[PBE (216 sites)] NV⁻ in strained 3C-SiC (back-site Ge, ε = (−1.4, +0.6, −1)%): zero-field splitting D = 1029 MHz, transverse ZFS E = 51.6 MHz, contact hyperfine parameter a for ¹³C on site C1 = 69.4 MHz, ¹³C anisotropic hyperfine parameter b (C1 site) = 22.6 MHz